First-principles data

* Rb3LuBr4Cl2 (space group P-1): HSE formation energy -2.12 eV per atom
* InGa2Al3As6 (space group Pmm2): PET-OMAD-S (machine-learned potential) formation energy -0.34 eV per atom
* Ti3V2WRh3Ga3 (space group Imm2): r2SCAN+D3(BJ) formation energy -0.56 eV per atom
* Pt2S2SeTe (space group Pm): LAK (remark: doubtful: it includes the strain energy of another functional's geometry) formation energy -0.38 eV per atom
* PtAg2Cu (space group Cmmm): LDA formation energy 0.04 eV per atom
* CaMg2Al2Se6 (space group P1): PET-OMAD-S (machine-learned potential) formation energy -1.09 eV per atom
* Zr3Cu2 (space group I4/mmm): r2SCAN+SOC formation energy -0.09 eV per atom
* TiTa2CN2 (space group P-3m1): AM05 formation energy -1.34 eV per atom
* Ca2MgRu2 (space group Immm): LDA (remark: doubtful: it includes the strain energy of another functional's geometry) formation energy 0.06 eV per atom
* Pt2IrGe (space group Fmmm): optB88-vdW (remark: doubtful: it includes the strain energy of another functional's geometry) formation energy -0.10 eV per atom
* Pd9AgAu2 (space group P-3m1): GGA-PBEsol formation energy -0.04 eV per atom
* V2PdN (space group R-3m): PET-OMat-S (machine-learned potential) formation energy -0.75 eV per atom
* VSn (space group I4/mmm): r²SCAN formation energy -0.03 eV per atom
* Al5N4P (space group I-4m2): SCAN formation energy -1.32 eV per atom
* ScRh2PtB (space group P4/mmm): HSE (remark: doubtful: it includes the strain energy of another functional's geometry) formation energy -1.02 eV per atom
* Hf2NbAs (space group P4/mmm): GGA-PBEsol formation energy -0.50 eV per atom